Relaxed structures from a DFT study of HCOO adsorbed on Ir(111) precovered with 1.9 (Cp) per nm²

They can include metastable forms and reference structures, such as a clean host or a free molecule. Learned potentials proposed many of the starting structures, and made any amorphous part.

A slab (C16H16Ir150O2), relaxed in rev-vdW-DF2 with the first 100 atoms held:
184
Lattice="13.643 0 0 -6.8215 11.8152 0 0 0 27.5" pbc="T T F"
Ir 1.364 0.788 6
Ir 4.093 0.788 6
Ir 6.821 0.788 6
Ir 9.55 0.788 6
Ir 12.279 0.788 6
Ir 0 3.151 6
Ir 2.729 3.151 6
Ir 5.457 3.151 6
Ir 8.186 3.151 6
Ir 10.914 3.151 6
Ir -1.364 5.514 6
Ir 1.364 5.514 6
Ir 4.093 5.514 6
Ir 6.822 5.514 6
Ir 9.55 5.514 6
Ir -2.729 7.877 6
Ir 0 7.877 6
Ir 2.729 7.877 6
Ir 5.457 7.877 6
Ir 8.186 7.877 6
Ir -4.093 10.24 6
Ir -1.364 10.24 6
Ir 1.364 10.24 6
Ir 4.093 10.24 6
Ir 6.822 10.24 6
Ir 0 0 8.228
Ir 2.729 0 8.228
Ir 5.457 0 8.228
Ir 8.186 0 8.228
Ir 10.914 0 8.228
Ir -1.364 2.363 8.228
Ir 1.364 2.363 8.228
Ir 4.093 2.363 8.228
Ir 6.822 2.363 8.228
Ir 9.55 2.363 8.228
Ir -2.729 4.726 8.228
Ir 0 4.726 8.228
Ir 2.729 4.726 8.228
Ir 5.457 4.726 8.228
Ir 8.186 4.726 8.228
Ir -4.093 7.089 8.228
Ir -1.364 7.089 8.228
Ir 1.364 7.089 8.228
Ir 4.093 7.089 8.228
Ir 6.821 7.089 8.228
Ir -5.457 9.452 8.228
Ir -2.729 9.452 8.228
Ir 0 9.452 8.228
Ir 2.729 9.452 8.228
Ir 5.457 9.452 8.228
Ir 0 1.575 10.456
Ir 2.729 1.575 10.456
Ir 5.457 1.575 10.456
Ir 8.186 1.575 10.456
Ir 10.914 1.575 10.456
Ir -1.364 3.938 10.456
Ir 1.364 3.938 10.456
Ir 4.093 3.938 10.456
Ir 6.822 3.938 10.456
Ir 9.55 3.938 10.456
Ir -2.729 6.301 10.456
Ir 0 6.301 10.456
Ir 2.729 6.301 10.456
Ir 5.457 6.301 10.456
Ir 8.186 6.301 10.456
Ir -4.093 8.665 10.456
Ir -1.364 8.665 10.456
Ir 1.364 8.665 10.456
Ir 4.093 8.665 10.456
Ir 6.821 8.665 10.456
Ir -5.457 11.027 10.456
Ir -2.729 11.027 10.456
Ir 0 11.027 10.456
Ir 2.729 11.027 10.456
Ir 5.457 11.027 10.456
Ir 1.364 0.788 12.684
Ir 4.093 0.788 12.684
Ir 6.821 0.788 12.684
Ir 9.55 0.788 12.684
Ir 12.279 0.788 12.684
Ir 0 3.151 12.684
Ir 2.729 3.151 12.684
Ir 5.457 3.151 12.684
Ir 8.186 3.151 12.684
Ir 10.914 3.151 12.684
Ir -1.364 5.514 12.684
Ir 1.364 5.514 12.684
Ir 4.093 5.514 12.684
Ir 6.822 5.514 12.684
Ir 9.55 5.514 12.684
Ir -2.729 7.877 12.684
Ir 0 7.877 12.684
Ir 2.729 7.877 12.684
Ir 5.457 7.877 12.684
Ir 8.186 7.877 12.684
Ir -4.093 10.24 12.684
Ir -1.364 10.24 12.684
Ir 1.364 10.24 12.684
Ir 4.093 10.24 12.684
Ir 6.822 10.24 12.684
Ir 0.01 0.018 14.912
Ir 5.461 0.001 14.908
Ir 10.919 0.007 14.897
Ir -1.359 2.364 14.91
Ir 1.356 2.355 14.9
Ir 4.112 2.359 14.914
Ir 6.811 2.358 14.91
Ir 9.555 2.361 14.902
Ir -2.714 4.722 14.905
Ir -0.009 4.712 14.893
Ir 2.732 4.743 14.922
Ir 5.464 4.74 14.901
Ir 8.185 4.737 14.904
Ir -1.368 7.091 14.882
Ir 1.364 7.089 14.913
Ir 4.098 7.073 14.929
Ir 6.825 7.086 14.911
Ir 9.533 7.077 14.913
Ir 2.721 9.448 14.909
Ir 5.464 9.45 14.892
Ir 8.185 9.446 14.9
Ir -2.726 9.462 14.895
Ir 0.015 9.462 14.938
Ir -4.085 11.814 14.897
Ir 1.354 11.808 14.9
Ir 2.717 1.582 17.048
Ir 8.21 1.591 17.044
Ir 1.384 3.946 17.04
Ir 6.825 3.926 17.046
Ir 9.54 3.942 17.043
Ir 4.096 8.704 17.04
Ir 4.08 3.935 17.066
Ir -2.715 6.312 17.068
Ir -0.039 6.298 17.051
Ir 2.712 6.285 17.142
Ir -1.374 8.623 17.051
Ir -4.064 8.676 17.058
Ir 1.373 8.659 17.133
Ir 6.833 8.697 17.142
Ir -5.443 11.025 17.068
Ir -2.752 11.015 17.144
Ir 2.746 11.027 17.064
Ir 5.458 11.003 17.051
Ir 10.887 1.559 17.153
Ir 0.014 11.019 17.249
Ir 0.019 1.551 17.273
Ir 5.447 1.603 17.281
Ir -1.374 3.96 17.269
Ir 5.447 6.301 17.255
Ir 8.215 6.299 17.279
C 11.414 1.859 19.196
C 6.858 8.112 19.188
C -2.236 11.302 19.191
C 4.79 0.967 19.278
C 6.198 1.259 19.316
C 12.796 1.289 19.272
C 0.117 2.356 19.31
C 11.61 3.342 19.272
C -0.628 3.645 19.309
C 7.551 5.82 19.317
C 6.061 5.851 19.31
O 2.538 6.457 19.276
C 5.656 7.229 19.258
C 8.024 7.178 19.276
O 1.455 8.47 19.27
C -0.861 10.721 19.257
C 0.111 11.777 19.303
H 4.704 7.589 19.643
H -0.67 9.715 19.633
H 12.979 0.292 19.676
H 4.024 1.628 19.688
H 1.113 2.273 19.747
H 10.84 4.001 19.678
H -0.204 4.552 19.742
H 8.985 7.499 19.682
H 1.108 11.671 19.733
H 10.649 1.415 19.845
H 6.63 2.157 19.759
H 8.106 4.988 19.754
H 5.46 5.055 19.752
C 1.973 7.454 19.818
H 6.871 9.003 19.828
H -3.008 10.856 19.831
H 1.935 7.436 20.925

A slab (C16H16Ir150O2), relaxed in rev-vdW-DF2 with the first 100 atoms held:
184
Lattice="13.643 0 0 -6.8215 11.8152 0 0 0 27.5" pbc="T T F"
Ir 1.364 0.788 6
Ir 4.093 0.788 6
Ir 6.821 0.788 6
Ir 9.55 0.788 6
Ir 12.279 0.788 6
Ir 0 3.151 6
Ir 2.729 3.151 6
Ir 5.457 3.151 6
Ir 8.186 3.151 6
Ir 10.914 3.151 6
Ir -1.364 5.514 6
Ir 1.364 5.514 6
Ir 4.093 5.514 6
Ir 6.822 5.514 6
Ir 9.55 5.514 6
Ir -2.729 7.877 6
Ir 0 7.877 6
Ir 2.729 7.877 6
Ir 5.457 7.877 6
Ir 8.186 7.877 6
Ir -4.093 10.24 6
Ir -1.364 10.24 6
Ir 1.364 10.24 6
Ir 4.093 10.24 6
Ir 6.822 10.24 6
Ir 0 0 8.228
Ir 2.729 0 8.228
Ir 5.457 0 8.228
Ir 8.186 0 8.228
Ir 10.914 0 8.228
Ir -1.364 2.363 8.228
Ir 1.364 2.363 8.228
Ir 4.093 2.363 8.228
Ir 6.822 2.363 8.228
Ir 9.55 2.363 8.228
Ir -2.729 4.726 8.228
Ir 0 4.726 8.228
Ir 2.729 4.726 8.228
Ir 5.457 4.726 8.228
Ir 8.186 4.726 8.228
Ir -4.093 7.089 8.228
Ir -1.364 7.089 8.228
Ir 1.364 7.089 8.228
Ir 4.093 7.089 8.228
Ir 6.821 7.089 8.228
Ir -5.457 9.452 8.228
Ir -2.729 9.452 8.228
Ir 0 9.452 8.228
Ir 2.729 9.452 8.228
Ir 5.457 9.452 8.228
Ir 0 1.575 10.456
Ir 2.729 1.575 10.456
Ir 5.457 1.575 10.456
Ir 8.186 1.575 10.456
Ir 10.914 1.575 10.456
Ir -1.364 3.938 10.456
Ir 1.364 3.938 10.456
Ir 4.093 3.938 10.456
Ir 6.822 3.938 10.456
Ir 9.55 3.938 10.456
Ir -2.729 6.301 10.456
Ir 0 6.301 10.456
Ir 2.729 6.301 10.456
Ir 5.457 6.301 10.456
Ir 8.186 6.301 10.456
Ir -4.093 8.665 10.456
Ir -1.364 8.665 10.456
Ir 1.364 8.665 10.456
Ir 4.093 8.665 10.456
Ir 6.821 8.665 10.456
Ir -5.457 11.027 10.456
Ir -2.729 11.027 10.456
Ir 0 11.027 10.456
Ir 2.729 11.027 10.456
Ir 5.457 11.027 10.456
Ir 1.364 0.788 12.684
Ir 4.093 0.788 12.684
Ir 6.821 0.788 12.684
Ir 9.55 0.788 12.684
Ir 12.279 0.788 12.684
Ir 0 3.151 12.684
Ir 2.729 3.151 12.684
Ir 5.457 3.151 12.684
Ir 8.186 3.151 12.684
Ir 10.914 3.151 12.684
Ir -1.364 5.514 12.684
Ir 1.364 5.514 12.684
Ir 4.093 5.514 12.684
Ir 6.822 5.514 12.684
Ir 9.55 5.514 12.684
Ir -2.729 7.877 12.684
Ir 0 7.877 12.684
Ir 2.729 7.877 12.684
Ir 5.457 7.877 12.684
Ir 8.186 7.877 12.684
Ir -4.093 10.24 12.684
Ir -1.364 10.24 12.684
Ir 1.364 10.24 12.684
Ir 4.093 10.24 12.684
Ir 6.822 10.24 12.684
Ir 0.002 0.026 14.916
Ir 2.73 0 14.916
Ir 8.179 0.014 14.914
Ir 10.919 0.014 14.897
Ir -1.357 2.351 14.924
Ir 1.362 2.366 14.909
Ir 4.083 2.357 14.894
Ir 6.834 2.354 14.902
Ir 9.547 2.363 14.912
Ir 0.011 4.709 14.903
Ir 2.713 4.734 14.93
Ir 5.458 4.722 14.896
Ir 8.208 4.715 14.906
Ir 10.901 4.72 14.92
Ir -4.088 7.103 14.9
Ir -1.369 7.102 14.898
Ir 1.357 7.086 14.906
Ir 4.08 7.084 14.904
Ir 6.829 7.09 14.883
Ir -5.438 9.447 14.915
Ir -0.003 9.434 14.94
Ir 2.717 9.45 14.908
Ir -2.728 9.451 14.907
Ir 5.461 9.462 14.885
Ir -1.369 11.809 14.892
Ir -1.368 3.97 17.036
Ir 4.137 3.954 17.048
Ir 6.789 3.965 17.044
Ir -2.733 6.286 17.047
Ir -0.02 6.292 17.042
Ir -5.493 11.009 17.039
Ir 2.739 11.005 17.05
Ir 10.903 1.544 17.141
Ir 2.76 1.574 17.124
Ir 5.446 1.575 17.059
Ir 2.744 6.323 17.131
Ir 5.473 6.309 17.068
Ir 8.157 6.312 17.06
Ir 6.802 8.649 17.07
Ir 1.38 8.662 17.129
Ir 4.13 8.689 17.062
Ir -2.721 11.045 17.135
Ir 0.007 11.042 17.052
Ir 5.447 11.011 17.074
Ir 1.37 3.963 17.241
Ir -0.01 1.555 17.301
Ir 8.148 1.557 17.26
Ir 9.549 3.961 17.279
Ir -4.13 8.66 17.277
Ir -1.352 8.652 17.258
C 10.347 1.806 19.19
C 2.319 1.879 19.176
C 2.139 3.36 19.236
C -2.719 10.461 19.185
C 0.938 1.315 19.282
C 8.953 1.273 19.265
C -0.014 2.392 19.326
C 8.019 2.365 19.298
C 10.195 3.294 19.277
C 8.797 3.636 19.307
C 0.739 3.675 19.303
O 2.624 6.498 19.264
C -3.469 8.185 19.313
C -1.979 8.184 19.305
O 1.498 8.486 19.268
C -1.535 9.55 19.259
C -3.908 9.554 19.272
H 2.922 4.028 19.599
H -0.569 9.878 19.646
H 0.749 0.33 19.71
H 8.747 0.281 19.672
H 7.014 2.306 19.717
H 10.976 3.933 19.692
H -1.402 7.367 19.741
H -4.86 9.889 19.686
H 11.076 1.312 19.844
H 3.102 1.445 19.809
H -0.979 2.321 19.819
H 8.393 4.545 19.753
H 0.338 4.586 19.75
H -4.043 7.372 19.759
C 2.063 7.491 19.812
H -2.707 11.345 19.835
H 2.07 7.491 20.92

A slab (C16H16Ir150O2), relaxed in rev-vdW-DF2 with the first 100 atoms held:
184
Lattice="13.643 0 0 -6.8215 11.8152 0 0 0 27.5" pbc="T T F"
Ir 1.364 0.788 6
Ir 4.093 0.788 6
Ir 6.821 0.788 6
Ir 9.55 0.788 6
Ir 12.279 0.788 6
Ir 0 3.151 6
Ir 2.729 3.151 6
Ir 5.457 3.151 6
Ir 8.186 3.151 6
Ir 10.914 3.151 6
Ir -1.364 5.514 6
Ir 1.364 5.514 6
Ir 4.093 5.514 6
Ir 6.822 5.514 6
Ir 9.55 5.514 6
Ir -2.729 7.877 6
Ir 0 7.877 6
Ir 2.729 7.877 6
Ir 5.457 7.877 6
Ir 8.186 7.877 6
Ir -4.093 10.24 6
Ir -1.364 10.24 6
Ir 1.364 10.24 6
Ir 4.093 10.24 6
Ir 6.822 10.24 6
Ir 0 0 8.228
Ir 2.729 0 8.228
Ir 5.457 0 8.228
Ir 8.186 0 8.228
Ir 10.914 0 8.228
Ir -1.364 2.363 8.228
Ir 1.364 2.363 8.228
Ir 4.093 2.363 8.228
Ir 6.822 2.363 8.228
Ir 9.55 2.363 8.228
Ir -2.729 4.726 8.228
Ir 0 4.726 8.228
Ir 2.729 4.726 8.228
Ir 5.457 4.726 8.228
Ir 8.186 4.726 8.228
Ir -4.093 7.089 8.228
Ir -1.364 7.089 8.228
Ir 1.364 7.089 8.228
Ir 4.093 7.089 8.228
Ir 6.821 7.089 8.228
Ir -5.457 9.452 8.228
Ir -2.729 9.452 8.228
Ir 0 9.452 8.228
Ir 2.729 9.452 8.228
Ir 5.457 9.452 8.228
Ir 0 1.575 10.456
Ir 2.729 1.575 10.456
Ir 5.457 1.575 10.456
Ir 8.186 1.575 10.456
Ir 10.914 1.575 10.456
Ir -1.364 3.938 10.456
Ir 1.364 3.938 10.456
Ir 4.093 3.938 10.456
Ir 6.822 3.938 10.456
Ir 9.55 3.938 10.456
Ir -2.729 6.301 10.456
Ir 0 6.301 10.456
Ir 2.729 6.301 10.456
Ir 5.457 6.301 10.456
Ir 8.186 6.301 10.456
Ir -4.093 8.665 10.456
Ir -1.364 8.665 10.456
Ir 1.364 8.665 10.456
Ir 4.093 8.665 10.456
Ir 6.821 8.665 10.456
Ir -5.457 11.027 10.456
Ir -2.729 11.027 10.456
Ir 0 11.027 10.456
Ir 2.729 11.027 10.456
Ir 5.457 11.027 10.456
Ir 1.364 0.788 12.684
Ir 4.093 0.788 12.684
Ir 6.821 0.788 12.684
Ir 9.55 0.788 12.684
Ir 12.279 0.788 12.684
Ir 0 3.151 12.684
Ir 2.729 3.151 12.684
Ir 5.457 3.151 12.684
Ir 8.186 3.151 12.684
Ir 10.914 3.151 12.684
Ir -1.364 5.514 12.684
Ir 1.364 5.514 12.684
Ir 4.093 5.514 12.684
Ir 6.822 5.514 12.684
Ir 9.55 5.514 12.684
Ir -2.729 7.877 12.684
Ir 0 7.877 12.684
Ir 2.729 7.877 12.684
Ir 5.457 7.877 12.684
Ir 8.186 7.877 12.684
Ir -4.093 10.24 12.684
Ir -1.364 10.24 12.684
Ir 1.364 10.24 12.684
Ir 4.093 10.24 12.684
Ir 6.822 10.24 12.684
Ir 0.007 0.018 14.913
Ir 10.919 0.007 14.899
Ir -1.36 2.361 14.912
Ir 1.355 2.354 14.897
Ir 4.099 2.357 14.896
Ir 6.82 2.36 14.903
Ir 9.556 2.36 14.901
Ir -2.716 4.718 14.906
Ir -0.01 4.711 14.892
Ir 2.733 4.74 14.917
Ir 5.465 4.742 14.901
Ir 8.186 4.737 14.904
Ir -1.368 7.091 14.883
Ir 1.364 7.089 14.914
Ir 4.097 7.073 14.927
Ir 6.825 7.086 14.91
Ir 9.534 7.076 14.913
Ir 2.721 9.448 14.911
Ir 5.464 9.448 14.891
Ir 8.187 9.446 14.898
Ir -2.727 9.469 14.904
Ir 0.012 9.461 14.938
Ir -4.082 11.803 14.908
Ir -1.364 11.811 14.908
Ir 1.355 11.802 14.909
Ir 2.717 1.587 17.043
Ir 1.387 3.94 17.038
Ir 6.827 3.914 17.047
Ir 9.539 3.941 17.044
Ir -1.372 8.622 17.047
Ir 4.097 8.701 17.04
Ir 5.456 1.611 17.144
Ir 8.208 1.589 17.052
Ir 4.082 3.925 17.06
Ir -2.715 6.311 17.067
Ir -0.04 6.3 17.05
Ir 2.714 6.279 17.133
Ir -4.074 8.67 17.055
Ir 1.377 8.655 17.134
Ir 6.833 8.693 17.142
Ir -5.455 11.019 17.067
Ir 2.743 11.026 17.072
Ir 5.458 11 17.053
Ir 10.89 1.559 17.155
Ir 0.014 1.551 17.275
Ir -1.375 3.96 17.268
Ir 5.447 6.297 17.251
Ir 8.213 6.295 17.28
Ir -2.755 11.029 17.264
Ir 0.022 11.034 17.268
C 5.443 1.042 19.191
C 11.413 1.86 19.198
C 6.859 8.11 19.189
C 4.254 0.138 19.266
C 6.623 0.128 19.275
C 12.796 1.292 19.275
C 0.115 2.361 19.311
C 11.607 3.343 19.274
C -0.632 3.649 19.31
C 7.543 5.815 19.316
C 6.053 5.852 19.307
O 2.561 6.394 19.265
C 5.654 7.231 19.256
C 8.022 7.171 19.277
O 1.52 8.424 19.274
C -2.132 10.585 19.313
C -0.646 10.579 19.315
H 4.704 7.597 19.641
H 12.98 0.296 19.681
H 3.295 0.483 19.657
H 7.581 0.462 19.676
H 1.112 2.283 19.747
H 10.835 4.001 19.677
H -0.209 4.556 19.741
H 5.449 5.058 19.748
H 8.983 7.485 19.688
H -0.068 9.759 19.738
H 10.648 1.414 19.845
H 5.443 1.935 19.829
H 8.091 4.979 19.752
C 2.019 7.397 19.817
H 6.874 9 19.829
H -2.707 9.77 19.754
H 1.986 7.373 20.925

A slab (C16H16Ir150O2), relaxed in rev-vdW-DF2 with the first 100 atoms held:
184
Lattice="13.643 0 0 -6.8215 11.8152 0 0 0 27.5" pbc="T T F"
Ir 1.364 0.788 6
Ir 4.093 0.788 6
Ir 6.821 0.788 6
Ir 9.55 0.788 6
Ir 12.279 0.788 6
Ir 0 3.151 6
Ir 2.729 3.151 6
Ir 5.457 3.151 6
Ir 8.186 3.151 6
Ir 10.914 3.151 6
Ir -1.364 5.514 6
Ir 1.364 5.514 6
Ir 4.093 5.514 6
Ir 6.822 5.514 6
Ir 9.55 5.514 6
Ir -2.729 7.877 6
Ir 0 7.877 6
Ir 2.729 7.877 6
Ir 5.457 7.877 6
Ir 8.186 7.877 6
Ir -4.093 10.24 6
Ir -1.364 10.24 6
Ir 1.364 10.24 6
Ir 4.093 10.24 6
Ir 6.822 10.24 6
Ir 0 0 8.228
Ir 2.729 0 8.228
Ir 5.457 0 8.228
Ir 8.186 0 8.228
Ir 10.914 0 8.228
Ir -1.364 2.363 8.228
Ir 1.364 2.363 8.228
Ir 4.093 2.363 8.228
Ir 6.822 2.363 8.228
Ir 9.55 2.363 8.228
Ir -2.729 4.726 8.228
Ir 0 4.726 8.228
Ir 2.729 4.726 8.228
Ir 5.457 4.726 8.228
Ir 8.186 4.726 8.228
Ir -4.093 7.089 8.228
Ir -1.364 7.089 8.228
Ir 1.364 7.089 8.228
Ir 4.093 7.089 8.228
Ir 6.821 7.089 8.228
Ir -5.457 9.452 8.228
Ir -2.729 9.452 8.228
Ir 0 9.452 8.228
Ir 2.729 9.452 8.228
Ir 5.457 9.452 8.228
Ir 0 1.575 10.456
Ir 2.729 1.575 10.456
Ir 5.457 1.575 10.456
Ir 8.186 1.575 10.456
Ir 10.914 1.575 10.456
Ir -1.364 3.938 10.456
Ir 1.364 3.938 10.456
Ir 4.093 3.938 10.456
Ir 6.822 3.938 10.456
Ir 9.55 3.938 10.456
Ir -2.729 6.301 10.456
Ir 0 6.301 10.456
Ir 2.729 6.301 10.456
Ir 5.457 6.301 10.456
Ir 8.186 6.301 10.456
Ir -4.093 8.665 10.456
Ir -1.364 8.665 10.456
Ir 1.364 8.665 10.456
Ir 4.093 8.665 10.456
Ir 6.821 8.665 10.456
Ir -5.457 11.027 10.456
Ir -2.729 11.027 10.456
Ir 0 11.027 10.456
Ir 2.729 11.027 10.456
Ir 5.457 11.027 10.456
Ir 1.364 0.788 12.684
Ir 4.093 0.788 12.684
Ir 6.821 0.788 12.684
Ir 9.55 0.788 12.684
Ir 12.279 0.788 12.684
Ir 0 3.151 12.684
Ir 2.729 3.151 12.684
Ir 5.457 3.151 12.684
Ir 8.186 3.151 12.684
Ir 10.914 3.151 12.684
Ir -1.364 5.514 12.684
Ir 1.364 5.514 12.684
Ir 4.093 5.514 12.684
Ir 6.822 5.514 12.684
Ir 9.55 5.514 12.684
Ir -2.729 7.877 12.684
Ir 0 7.877 12.684
Ir 2.729 7.877 12.684
Ir 5.457 7.877 12.684
Ir 8.186 7.877 12.684
Ir -4.093 10.24 12.684
Ir -1.364 10.24 12.684
Ir 1.364 10.24 12.684
Ir 4.093 10.24 12.684
Ir 6.822 10.24 12.684
Ir 0.01 0.02 14.915
Ir 5.45 0.006 14.928
Ir 8.182 0.011 14.901
Ir 10.918 0.012 14.894
Ir -1.361 2.366 14.91
Ir 1.357 2.354 14.901
Ir 4.11 2.351 14.904
Ir 6.821 2.364 14.913
Ir 9.547 2.358 14.915
Ir -2.716 4.722 14.917
Ir -0.016 4.714 14.896
Ir 2.728 4.738 14.925
Ir 5.476 4.714 14.905
Ir 8.176 4.717 14.911
Ir -4.089 7.102 14.901
Ir -1.369 7.106 14.897
Ir 1.358 7.09 14.906
Ir 4.082 7.081 14.905
Ir 6.83 7.087 14.879
Ir -5.438 9.441 14.913
Ir -0.004 9.439 14.941
Ir -2.724 9.451 14.909
Ir 2.716 9.452 14.911
Ir 5.459 9.459 14.884
Ir -4.082 11.811 14.897
Ir 4.069 3.946 17.04
Ir 1.389 3.951 17.044
Ir 9.548 3.975 17.037
Ir -2.731 6.288 17.044
Ir -0.012 6.288 17.043
Ir 0.036 11.024 17.041
Ir 2.727 1.566 17.058
Ir 8.201 1.564 17.147
Ir 10.907 1.556 17.139
Ir 2.737 6.299 17.138
Ir 5.469 6.327 17.061
Ir 8.158 6.317 17.067
Ir 1.383 8.665 17.134
Ir 4.128 8.683 17.062
Ir 6.802 8.653 17.068
Ir -5.471 11.033 17.05
Ir -2.75 11.037 17.142
Ir 2.741 11.029 17.07
Ir 5.456 10.991 17.051
Ir 0.022 1.549 17.274
Ir 5.439 1.572 17.276
Ir -1.374 3.962 17.27
Ir 6.826 3.982 17.277
Ir -4.133 8.655 17.28
Ir -1.353 8.654 17.256
C 7.696 1.889 19.193
C 11.411 1.855 19.19
C -2.733 10.445 19.193
C 6.317 1.317 19.271
C 12.791 1.283 19.273
C 0.114 2.346 19.311
C 5.349 2.38 19.311
C 11.608 3.338 19.27
C 7.498 3.371 19.273
C -0.628 3.638 19.307
C 6.091 3.672 19.313
O 2.626 6.483 19.268
C -3.474 8.166 19.314
C -1.984 8.168 19.302
O 1.492 8.468 19.267
C -3.917 9.534 19.28
C -1.544 9.537 19.26
H 6.147 0.326 19.69
H 12.968 0.284 19.674
H 8.263 4.032 19.682
H 10.842 3.997 19.683
H -0.2 4.54 19.748
H 5.664 4.576 19.748
H -1.404 7.354 19.738
H -4.871 9.871 19.687
H -0.576 9.852 19.654
H 8.457 1.441 19.845
H 10.648 1.407 19.838
H 1.109 2.261 19.75
H 4.355 2.293 19.754
H -4.046 7.347 19.751
C 2.063 7.476 19.811
H -2.742 11.328 19.846
H 2.07 7.481 20.919
